r2SCAN+rVV10 gives an isolated slab with 5 metal-atom layers built from bulk non-polar Pbcn Hf₀.₅Zr₀.₅O₂ in the (111) orientation (Miller indices referred to a 4.9 × 5.7 × 5.2 Å cell, alternating Hf and Zr planes, 1 HF adsorbed per 48 Å² cell on each surface) (remark: not checked against measurements; it may have no barrier to the lower form; sensitive to the arrangement of H; only metastable) a layer-resolved ECoN, cation layer 1 from the higher-E_vac surface of 5.1, a layer-resolved ECoN, cation layer 2 from the higher-E_vac surface of 5.8, a layer-resolved ECoN, cation layer 3 from the higher-E_vac surface of 5.8, a layer-resolved ECoN, cation layer 4 from the higher-E_vac surface of 5.8 and a layer-resolved ECoN, cation layer 5 from the higher-E_vac surface of 5.1.